DFT results

| Crystal | System | Functional | Remark | Result |
|---|---|---|---|---|
| an O vacancy near the interface of amorphous Al2O3 on amorphous In3GaZn2O8 | 0.1 Å into the amorphous In3GaZn2O8 from interface 1, at a site bonded to 1 Al + 1 Ga + 1 In | DFT-HSE06 | one site in one model; one charge is only metastable; the glass itself may hold the carrier; this method missed its lab check | +1/0 CTL referenced to the VBM of amorphous In$_{3}$GaZn$_{2}$O$_{8}$ 2.45 eV; (+1/0) charge transition level below the CBM of amorphous In$_{3}$GaZn$_{2}$O$_{8}$ -0.19 eV; +1/0 CTL referenced to the VBM of amorphous Al$_{2}$O$_{3}$ 2.28 eV; (+1/0) charge transition level below the CBM of amorphous Al$_{2}$O$_{3}$ 3.16 eV |
| an O vacancy with 2 N in place of 2 O beside it near the interface of amorphous HfO2 on amorphous In3GaZn2O8 | 0.5 Å into the amorphous In3GaZn2O8 from interface 1 | HISS | one site in one model; one charge is only metastable; the glass itself may hold the carrier; a nearby site is lower; a lower state of another sort isn't counted; the defect moves or rebonds away from this site; includes a wider rearrangement of the stack; the same calculation in HSE06 missed its lab check | +3/+2 CTL referenced to the VBM of amorphous In$_{3}$GaZn$_{2}$O$_{8}$ 3.32 eV |